Computed values

[DFT (PBEsol)] Mg3Pb3Cu4In4 (Cm), 88% unlike-species pairs, Cm ordering: ρ = 8.088 g/cc, ⟨d_NN⟩ = 2.846 angstrom, a-axis length = 6.391 angstrom, b-axis lattice constant = 6.081 angstrom, c lattice constant = 14.98 angstrom, ∠(a, c) of the conventional cell = 96.81 °
[hybrid DFT (HSE06)] SiO2 (Imma): ρ = 2.959 g/cc, ⟨d_NN⟩ = 1.613 angstrom, a-axis length = 3.477 angstrom, b-axis lattice constant = 6.184 angstrom, c lattice constant = 12.55 angstrom, average distance from the Si site to the atoms in its nearest-neighbour shell = 1.680 angstrom [lab value: SiO2 (phase not stated): density 2.6 g/cm³ (298 K)]
[hybrid DFT (HSE06)] KTaN2 (Fd-3m): ρ = 4.780 g/cc, ⟨d_NN⟩ = 2.350 angstrom, a-axis length = 8.834 angstrom, average of the 4 shortest interatomic distances from the Ta site = 1.913 angstrom
[DFT (r2SCAN)] CoNiAs (Pnma): ρ = 8.891 g/cc, ⟨d_NN⟩ = 2.265 angstrom, a-axis length = 6.059 angstrom, b-axis lattice constant = 3.498 angstrom, c lattice constant = 6.788 angstrom, shortest Ni nearest-neighbor distance = 2.370 angstrom
[DFT (r2SCAN)] Pd4CuIn5 (P3m1): ρ = 9.444 g/cc, ⟨d_NN⟩ = 2.720 angstrom, a-axis length = 3.226 angstrom, c lattice constant = 20.74 angstrom, average of the 12 shortest interatomic distances from the Pd site = 2.985 angstrom
[DFT (PBEsol)] DySH (P-6m2): ρ = 7.525 g/cc, ⟨d_NN⟩ = 2.356 angstrom, a-axis length = 3.690 angstrom, c lattice constant = 3.660 angstrom, average of the 3 shortest interatomic distances from the Dy site = 2.130 angstrom
[DFT (r2SCAN)] PbBi2O6 (P-31m): ρ = 8.277 g/cc, ⟨d_NN⟩ = 2.173 angstrom, a-axis length = 5.623 angstrom, c lattice constant = 5.283 angstrom, average of the 6 shortest interatomic distances from the Pb site = 2.553 angstrom
[DFT (PBEsol)] CoPd (Pm-3m): ρ = 10.62 g/cc, ⟨d_NN⟩ = 2.561 angstrom, a-axis length = 2.957 angstrom, average of the 8 shortest interatomic distances from the Pd site = 2.561 angstrom
[DFT (r2SCAN)] RhPd5 (Cmmm): ρ = 11.95 g/cc, ⟨d_NN⟩ = 2.733 angstrom, a-axis length = 3.896 angstrom, b-axis lattice constant = 11.67 angstrom, c lattice constant = 3.883 angstrom, average of the 12 shortest interatomic distances from the Pd site = 2.752 angstrom
[DFT (PBEsol)] Nb2Rh3 (Immm): ρ = 10.91 g/cc, ⟨d_NN⟩ = 2.708 angstrom, a-axis length = 2.819 angstrom, b-axis lattice constant = 3.758 angstrom, c lattice constant = 14.20 angstrom, average of the 12 shortest interatomic distances from the Nb site = 2.781 angstrom
[rVV10] V4Nb2MoWS16 (Amm2): ρ = 4.385 g/cc, ⟨d_NN⟩ = 2.420 angstrom, a-axis length = 12.15 angstrom, b-axis lattice constant = 6.519 angstrom, c lattice constant = 11.30 angstrom, average of the 3 shortest interatomic distances from the S site = 2.428 angstrom
[DFT (PBEsol)] SrHfO3 (P4mm): ρ = 7.583 g/cc, a-axis length = 4.094 angstrom, c lattice constant = 4.104 angstrom, shortest Hf nearest-neighbor distance = 2.024 angstrom [lab value: SrHfO3 (orthorhombic perovskite, Pnma): density 7.6 g/cm³]